DFT results

SevenNet-0 (machine-learned potential) gives a neutral Zr interstitial in HfZrO4 [I41/a] (24-atom cell, from the pure elements) a formation enthalpy of 4.3 eV.
MACE-MPA-0 (machine-learned potential) predicts that PbHf₂Si [Pmn2₁, No. 31] has an atomic volume of 21 Å³ per atom.
LDA gives a (1 1 1) slab of RuGe₂ [Fm3̄m, No. 225] (16.9 Å film) (remark: doubtful: it includes the strain energy of another functional's geometry) a surface energy γ of 0.9 J/m².
GGA-PBEsol gives a (112̄0) slab of SnPb₄SeTe₄ [R3m, No. 160] (9.1 Å film) an avg. NN distance rNN of 2.964 Å, a film thickness (nucleus to nucleus) of 7.168 Å and a minimum interatomic distance of 2.748 Å.
PBE0 gives a neutral Ti interstitial in TiSiO4 [F-43m] (24-atom cell) a theoretical maximum gap around the Fermi energy of 3.267 eV, a theoretical energy of the lowest unoccupied state relative to the highest occupied state of 1.098 eV, a cell spin magnetic moment of 2 μ_B and a maximum local spin moment of 1.699 μ_B.
GGA-PBEsol gives the (11-20) surface of Al2BAs3 [P3m1] (5.7 Å film) (remark: doubtful: the gap is so narrow that the bands may be crossed or inverted) a theoretical bandgap of 0.1 eV.
GGA-PBEsol predicts that Zn on the Si site (4-fold site) in RhThSi₃ [I4mm, No. 107] (1 in 15) has a density of states N(E) averaged over approximately EF ± 0.4 eV of 0.384 states/eV per atom.
SCAN gives VHfO₄ [Pc, No. 7] a magnetic moment of 0.2 Bohr magnetons per atom.